Calculated properties

| Crystal | Symmetry | Theory | Remark | Result |
|---|---|---|---|---|
| CaGeO3 perovskite | No. 62 | r2SCAN+rVV10 with PBEsol's Born charges and ε∞ | - | static dielectric constant (at 0 K) 18 |
| Cl atom elimination from HfCl3(O2CH) upon gas-phase electron capture to leave the HfCl2(O2CH)⁻ anion | - | B2GP-PLYP-D3(BJ)//ωB97X-D3(BJ) | not checked against measurements | thermochemical threshold energy at 0 K 4.02 eV |